First-principles data

compound & case & method & remark & result \\
\hline
isolated neutral Ga–Br atom pair & head-on approach along the lowest potential curve found, at the stated c.m. energy & scalar-relativistic Hartree-Fock & not checked against measurements & r$_{min}$ at 1000 eV 0.596 Å; r$_{min}$ at 3000 eV 0.4143 Å \\
isolated neutral Ag–Hf atom pair & head-on approach along the lowest potential curve found, at the stated c.m. energy & scalar-relativistic LDA & not checked against measurements; lacks spin-orbit coupling, which matters here & r$_{min}$ at 1 eV 1.955 Å; r$_{min}$ at 3 eV 1.853 Å; r$_{min}$ at 10 eV 1.663 Å; r$_{min}$ at 30 eV 1.441 Å; r$_{min}$ at 100 eV 1.181 Å \\
isolated neutral Ti–Pt atom pair & head-on approach along the lowest potential curve found, at the stated c.m. energy & scalar-relativistic r²SCAN & not checked against measurements & r$_{min}$ at 300 eV 0.853 Å; r$_{min}$ at 1000 eV 0.636 Å; r$_{min}$ at 3000 eV 0.4544 Å \\
an isolated pair of neutral Mn and Kr atoms & lowest electronic state found, head-on collision, by centre-of-mass energy & scalar-relativistic MP2 & not checked against measurements & r$_{min}$ at 1000 eV 0.569 Å; r$_{min}$ at 3000 eV 0.3933 Å \\